First-principles data

LAK on r²SCAN geometries gives an O atom (bonded to 1 In, 1 Ga and 1 Zn; to 2 In, 1 Ga and 1 Zn without the defect; 3.16 Å from the defect) at interstitial H (charge -1; as a hydroxyl; nearest metals Ga at 2.5 Å, Zn at 2.7 Å, In at 2.8 Å, In at 3.1 Å and In at 3.1 Å) in InGaZnO₄ in a low-density amorphous state at 4.75 g/cm³ (remark: such values missed their lab check; a learned potential made the glass; metals trap two of the electrons, and in HSE06 such forms are almost never as stable as charge +1; includes a lasting rearrangement of the glass; the sign means little, as η is near 1) a ¹⁷O quadrupole coupling constant (C_Q) of -2.98 MHz.